With HSE, we obtain for Si2AsP (space group R3m) a theoretical VBM–CBM gap of 0.8 eV.
With perturbation theory (r2SCAN), we obtain for KSnSb (space group P63mc) (temperature: 600, bands: hse06, carriers: electrons, doping: 19) an ε_∞ used in AMSET of 10.0.